With DFT-r2SCAN, we obtain for Ru2 V1 Zn1 (Fm-3m, no. 225) (remark: doubtful: two programs disagree under PBEsol) an index of refraction n for 589 nm light of 5.696, an extinction coefficient k at 589 nm of 4.938 and an extinction coefficient k at 193 nm of 2.347. Calculations on NbVCr4 (F-43m) (1 + 1 superlattice) with DFT-PBEsol (remark: doubtful: two programs disagree under PBEsol) yield an index of refraction n for 589 nm light of 4.667 and an extinction coefficient k at 589 nm of 5.155. With MN15-L, we obtain for Ba1 Mg1 Si2 Sr1 Zn1 (Pmm2, no. 25) (1:1 superlattice) (remark: doubtful) an index of refraction n for 589 nm light of 3.956. Calculations on SrCdBiH (P4/nmm) with DFT-PBEsol (remark: doubtful) yield an index of refraction n for 589 nm light of 4.611. With DFT-r2SCAN, we obtain for Co1 Ta2 (I4/mcm, no. 140) (remark: doubtful: two programs disagree under PBEsol) an index of refraction n for 589 nm light of 3.555, an extinction coefficient k at 589 nm of 3.657 and an extinction coefficient k at 193 nm of 2.644. Calculations on Ga1 La1 Te2 (Pmn2_1, no. 31) with DFT-PBEsol (remark: doubtful) yield an index of refraction n for 589 nm light of 5.192. With DFT-PBEsol, we obtain for Zr2Ti2Mn3Rh (P4mm) (2 + 2 superlattice) (remark: doubtful: two programs disagree under PBEsol) an index of refraction n for 589 nm light of 4.121 and an extinction coefficient k at 589 nm of 3.878. With DFT-PBEsol, we obtain for TiW (Pm-3m) (remark: doubtful: two programs disagree under PBEsol) an index of refraction n for 589 nm light of 2.892.